DFT results

tetragonal LiSrPdP2 (No. 119) was studied in r²SCAN, where its average Bader volume of Li equals 3.3 Å3, its average Bader volume of Sr equals 17.4 Å3, its average Bader volume of Pd equals 20.8 Å3 and its average Bader volume of P equals 23.2 Å3.